crystal	space group	case	theory	remark	result
In2TiF6	C2/m	(010) surface, 3.8 Å film	HSE	-	conduction band minimum below the vacuum level 3.55 eV
tetragonal Zr5TiZn4	P4/mmm	neutral titanium-site vacancy, supercell of 40 atoms	vdW-DF	-	N(E) within ~0.4 eV of EF 0.876 states/eV per atom
chalcopyrite copper aluminium diselenide	I-42d	tellurium replacing aluminum, dopant: Te, 10%	GGA-PBEsol	-	total spin moment ms of the cell 1 Bohr magnetons; largest local spin magnetic moment μ_spin 0.222 Bohr magnetons
PdAu2Sn2	C2/c	(001) surface, 13.1 Å film	HISS	doubtful: it includes the strain energy of another functional's geometry	γ_surf 0.86 J/m²
Nb2VAu	P4/mmm	(110) surface, 11.4 Å film	HSE	-	calculated band gap 0.00 eV
AlCl3	-	Sn substituting for Al in a sheet, 1 in 8	GGA-PBEsol	-	calculated largest spacing between adjacent energy levels near the Fermi level 3.104 eV; calculated energy of the lowest unoccupied state relative to the highest occupied state 0.210 eV
(001) orthorhombic LaAlGe2 surface	Cmcm	slab thickness = 11.8 Å	r2SCAN+SOC	-	N(E) within ~0.2 eV of EF 0.400 states/eV per atom
trigonal NaSrGaF6	P312	-	r²SCAN	-	E_form -3.40 eV/atom